Simulation summary

When Sc2VAsO8 [I-4, No. 82] is calculated with HSE06, the computed direct gap E_g,dir is 4.355 eV.

When KBaP [F-43m, No. 216] ((110)-plane biaxial strain: +2.4%) is calculated with DD-r²SCANH, the computed direct gap E_g,dir is 2.260 eV.

When InGaMgO4 [R3m, No. 160] is calculated with HSE06, the computed direct gap E_g,dir is 3.930 eV.

When Rb6OSe2 [P-3m1, No. 164] is calculated with LDA, the computed direct gap E_g,dir is 1.264 eV.

When SnPt2S2Se4 [Cm, No. 8] is calculated with M06-SX, the computed direct gap E_g,dir is 1.893 eV.

We ran TASK on RbLiH2Br2Cl2 [C2] (+2.4% uniaxial strain along [010], other dimensions held) and found that its computed direct gap E_g,dir is 7.457 eV.

When Na3SeO4F [I4/mcm, No. 140] is calculated with CAM-B3LYP, the computed direct gap E_g,dir is 8.937 eV.

When Br3F [Cmc2_1, No. 36] is calculated with rev-vdW-DF2, the computed direct gap E_g,dir is 1.493 eV.